First-principles data

r²SCAN gives Bi diffusion along the symmetrical [1-10] tilt boundary (Σ = 3, (111) boundary plane) in face-centred cubic Cu (remark: this method missed its lab check) an excess energy of Bi on a substitutional site over the most favorable Bi configuration there of 0.00 eV and an energy of the Bi–vacancy complex on Cu sites above the most stable Bi configuration there of 0.52 eV. HSE gives Mg<sub>Hf</sub>-Y<sub>Hf</sub> in ordered Hf<sub>0.5</sub>Zr<sub>0.5</sub>O<sub>2</sub> (Pc) (polar orthorhombic phase, Hf and Zr in alternate (001) planes, charge 0, spin 1/2, about C1 symmetry, nucleus: O with 2 Zr at 2.03 to 2.06 Å and 1 Y at 2.25 Å, 2.66 Å from the atom with the most spin) (remark: a lower, rearranged state exists) a ¹⁷O principal hyperfine coupling constant (smallest in magnitude) of -0.71 MHz, a ¹⁷O HFC principal value A<sub>ii</sub> (second largest in magnitude) of -0.98 MHz, a principal component of A(¹⁷O) with the largest absolute value of -14.7 MHz and a core-polarization contribution to the ¹⁷O isotropic hyperfine coupling constant of 3.75 MHz. GGA-PBEsol gives Co on the Ni site at the Σ3 (111)[1-10] symmetric tilt grain boundary of CsCl-type NiAl (3.52 solute atoms per nm²) (remark: the functionals differ on the solute's moment) a Co solute magnetic moment of 0.00 μB. rev-vdW-DF2 predicts that Ti(OiPr)4 adsorbed on bare TiN(111), ending in Ti (coverage 0.68 per nm², intact) (remark: the same calculation in r2SCAN+rVV10 missed its lab check; may include a change of the slab's magnetic state; at best metastable, as a reacted form is lower in r2SCAN+rVV10) has a ΔE<sub>ads</sub> (negative means binding) of -4.12 eV. r²SCAN gives Ge<sub>Si</sub>-N<sub>O</sub> in alpha-quartz SiO<sub>2</sub> (in its lowest form at each charge) (remark: the supercell may bias an open shell's anisotropy; not checked against measurements) a lowest eigenvalue of the elastic dipole tensor in charge state 0 (positive for lattice expansion) of 0.1 eV, a middle principal value of the elastic dipole tensor P<sub>ij</sub> at q = 0 (positive = expands the crystal) of 0.9 eV and an elastic dipole tensor, max. principal value (q = 0, > 0 for expansion) of 3.0 eV. r2SCAN+rVV10 with HSE06 band edges predicts that Ir on Cd's site in zinc-blende CdTe (F-43m) (remark: spin-orbit coupling matters here, and is left out; less sure for a partly filled d or f shell) has a charge-state transition level (0/-) referenced to the VBM of 1.43 eV and a charge-state transition level (0/-) under the CBM of 0.15 eV. r²SCAN predicts that V_O + F near the interface of a-Al<sub>2</sub>O<sub>3</sub> on a-SiO<sub>2</sub> (2.6 Å into the amorphous Al2O3 from interface 1) (remark: one site in one model; includes a wider rearrangement of the stack; not checked against measurements) has a binding energy (positive if bound) relative to interstitial F 5.1 Å into the amorphous Al<sub>2</sub>O<sub>3</sub>, Fermi level at the CBM of amorphous Al<sub>2</sub>O<sub>3</sub> of -0.17 eV. RPBE on r2SCAN geometries predicts that Os on Ni's site in NiSi2 (Fm-3m) (rich limits set by the pure elements or spontaneous vacancies, ignoring other compounds) (remark: not checked against measurements) has an Os impurity formation energy in the Ni-rich limit, referenced to bulk Os of -0.10 eV and an Os impurity formation energy in the Si-rich limit, referenced to bulk Os of -1.04 eV. HSE predicts that V_O near the Al<sub>2</sub>SiO<sub>5</sub>/GaN(0001) interface (3.0 Å into the amorphous Al2SiO5 from interface 1, the Ga face, (0001), of GaN against Al2SiO5, total charge 0, reaction: the O vacancy + H2 → 2 H on its cations) (remark: one path at one site in one model; may include a change elsewhere in the stack; not checked against measurements) has an E<sub>TS</sub> − E<sub>IS</sub> of 0.79 eV, a reverse reaction barrier of 1.34 eV and a ΔE<sub>rxn</sub> of -0.55 eV. r²SCAN predicts that an O₂Si-back-bonded Si dangling bond near the SiO<sub>2</sub>/Si(110) interface (1.4 Å into the amorphous SiO2 from interface 1, total charge 0, reaction: Si-F + H2O → Si-OH + HF) (remark: one path at one site in one model; the products have a lower arrangement; not checked against measurements) has an energy of the final state with respect to the neutral passivated site alone and a free H<sub>2</sub>O molecule of 0.67 eV. DD-r2SCAN gives In on Hf's site next to Ti on Hf's site in monoclinic HfO2 (P21/c) (in its lowest form at each charge) (remark: not checked against measurements) a lowest principal value of the defect elastic dipole, q = -1, Fermi energy at the valence-band maximum (expansion positive) of -7.2 eV, an elastic dipole P<sub>mid</sub> (intermediate eigenvalue, positive for outward expansion of the crystal), charge -1, E<sub>F</sub> = VBM of -0.7 eV and a highest elastic dipole principal value for the defect with charge -1, Fermi level at the top of the valence band (expansion positive) of 1.2 eV. rev-vdW-DF2 gives the reaction NH3* → NH2* + H* on Ru(0001) precovered with 1.3 cod per nm² (1.59 nm² cell, cod: 1,5-cyclooctadiene) (remark: this method missed its lab check on clean surfaces' barriers) an activation energy from the adsorbed reactant of 1.20 eV and an E<sub>a</sub>,rev (from separately adsorbed products) of 1.45 eV. r2SCAN ΔSCF on r2SCAN+rVV10 geometries predicts that a C atom (bonded to 3 H and C) of intact adsorbed butanal on pristine tungsten (110) substrate (coverage 0.88 per nm²) (remark: not checked against measurements; the hole is probably overscreened in this small cell) has a core-level C 1s binding-energy shift (relative to C bonded to 3 H and C in gaseous butanal, after adding the adsorbate-free surface's work function) of -0.82 eV and a final-state (screening) part of the C 1s shift (relative to C bonded to 3 H and C in gaseous butanal, after adding the adsorbate-free surface's work function) of -1.65 eV. rev-vdW-DF2 predicts that the band of the Hf-N stretch of N bonded to two C and Hf (mixed with the rock of CH3 bonded to N; one mode per cell) at the reacting site before the step N-Hf(NH2)(NMe2)2* + NH3 → N-Hf(NH2)2(NMe2)* + HNMe2 (earlier: Hf(NMe2)4 binds at N-H and loses NMe2 as HNMe2, then NH3 replaces the grafted group's NMe2 with NH2, releasing HNMe2) on β-Si<sub>3</sub>N<sub>4</sub>(0001) with NH<sub>2</sub> and NH coverages of 6.0 and 6.0 nm⁻² (1.5 nm² cell) has a ⟨d⟩ of the stretching bonds of 2.065 angstrom. HSE gives Y on Al's site next to a vacancy of N in wurtzite AlN (P63mc) (charge +2, spin 1/2, about Cs symmetry, nucleus: N with 4 Al at 1.84 to 1.92 Å, 1.84 Å from the atom with the most spin, mean of 2 alike) an atomic p spin population ρ<sub>p</sub> (PAW sphere) of 0.025 electrons. r2SCAN+rVV10 with HSE06 band edges gives the Ag<sub>Al</sub> defect in ordered In<sub>0.75</sub>Al<sub>0.25</sub>As (P-43m) (an ordered alloy) a max. stable charge state q of 0.00 e and a lowest value of q among the stable charge states of -2 e.